Mn on Al's site in wurtzite AlN (P63mc) (charge +2, spin 1, about C3v symmetry, nucleus: Al with 4 N at 1.86 to 1.98 Å, 3.15 Å from the atom with the most spin, mean of 6 alike) was studied in DD-PBE0 on HSE06 geometries (remark: the isotropic part lacks core polarization), where its isotropic hyperfine parameter a for ²⁷Al equals 7.51 MHz and its ²⁷Al dipolar hyperfine coupling b (A∥ = a_iso + 2b) equals 1.00 MHz.